When a molybdenum atom occupying an aluminum lattice site (Mo_Al) in rhombohedral LAO is calculated with DD-RSH-CAM, the zero-phonon transition energy for electron capture by the q = +2 defect is 3.26 eV, the Franck-Condon shift d_FC for capture of an electron by a center of charge +2 is 1.06 eV, the average phonon energy for electron capture in charge state +2 is 93 meV, the S (Huang–Rhys, lower bound) for e⁻ capture at q = +2 is 11.4, the classical nonradiative multiphonon (NMP) barrier for electron capture in charge state +2 is 1.13 eV and the emission peak energy for radiative electron capture in charge state +2 is 2.20 eV.